| Formula | Space group | System | Functional | Remark | Result |
|---|---|---|---|---|---|
| HfTiSn2C4 (hafnium titanium tin carbide) | P3m1 | - | AM05 | - | electron effective mass 0.50 m_e |
| Fe2Co2NiPt3 intermetallic | Fmmm | - | EAM (force field) | - | shear modulus (Hill average) 53.58 GPa; Young's modulus (Hill average) 147.5 GPa; highest zone-centre vibration of the computed cell 255.7 cm⁻¹; energy of mixing from FeCoNi2 and FeCoPt2 in the P4/mmm structure -11.97 meV/atom; Poisson's ratio (Hill average) 0.376; longitudinal speed of sound in a polycrystal 4.277 km/s |
| La2Ag2Al intermetallic | Immm | - | r2SCAN meta-GGA | - | formation energy -0.34 eV/atom |
| Ca2N2S | C2/c | +1.6% uniaxial strain along [010], other dimensions held | r2SCAN meta-GGA | - | density of states within about 0.2 eV of the Fermi level 0.488 states/eV per atom; energy relative to the unstrained cell 1.165 meV/atom; uniaxial stress, positive in tension 1.261 GPa |
| Co3Al2Ge2 (cobalt aluminum germanide) | Immm | (100) plane strained biaxially by -1% | HSE06 hybrid DFT | - | volume 12.3 Å³/atom |
| Rb2NaZnF6 (rubidium sodium zinc fluoride) | Fm-3m | - | PET-MAD-S 1.6 (machine-learned potential) | - | lowest optical phonon at the zone centre (negative if imaginary) 90.34 cm⁻¹ |
| Ga7P4Sb3 | R3m | - | r2SCAN meta-GGA | - | lattice constant a 4.064 Å; lattice constant c 69.85 Å; density 4.873 g/cm³; mean distance to the nearest neighbour 2.430 Å |
| HfNbIn intermetallic | I4mm | - | HSE06 hybrid DFT | - | formation energy -0.07 eV/atom |
| H2AlCl5 | P1 | - | SG4 | doubtful | hole mass (harmonic mean over directions) 6.216 m_e |
| RbKAuSb (rubidium potassium gold antimonide) | Ama2 | - | MACE-MPA-0 (machine-learned potential) | - | volume 36.8 Å³/atom |
| RbIrSe2 (rubidium iridium selenide) | R3m | - | PET-OMat-S (machine-learned potential) | - | volume 24.9 Å³/atom |
| Ga2In2PSbN2 | Pm | - | HSE06 hybrid DFT | - | density of states within about 0.4 eV of the Fermi level 0.060 states/eV per atom |